a-InGaZnO$_{4}$ model prepared by cooling at 3 K/ps, In atom (bonded to 5 O; to 6 O without the defect; 2.42 Å from the defect) at an O vacancy (charge 0; the missing O was bonded to 2 In and 1 Ga; nearest metals Ga at 1.5 Å, In at 1.8 Å, In at 2.4 Å, Zn at 3.2 Å and Zn at 3.2 Å) / HSE06 on r2SCAN geometries (remark: such values missed their lab check, which had only other elements; a learned potential made the glass) / QCC C_Q for In-115: 382 MHz